Computed values

InGaAlN3 [Cm], neutral N vacancy (next to 1 Al, 1 Ga and 2 In), 36-atom cell
functional: PBE
mean outward NN displacement Δr around the defect: -0.019 Å
largest atomic shift in the host crystal: 0.277 Å

Zr3CN2 [Immm, no. 71]
functional: optB88-vdW
calculated VBM–CBM gap: 0.00 eV